rev-vdW-DF2 gives cyclo-CH2CH2CH2CHCH_ads at the Mo(321) surface a ΔZPVE on adsorption of -0.03 eV, a Bader charge on the adsorbate (net) of -0.59 e, a ΔΦ upon adsorption (1 adsorbate per 1.11 nm²) of -0.49 eV and a wavenumber of the stiffest harmonic adsorbate mode of 3005 cm^-1.

rev-vdW-DF2 gives SiI2* on Si-terminated C54-TiSi2(111) (remark: some starts fell apart, so it may be short-lived) a ΔZPVE on adsorption of 0.03 eV, a Bader charge on the adsorbate (net) of -0.29 e, a ΔΦ upon adsorption (1 adsorbate per 1.36 nm²) of 0.14 eV and a wavenumber of the stiffest harmonic adsorbate mode of 361 cm^-1.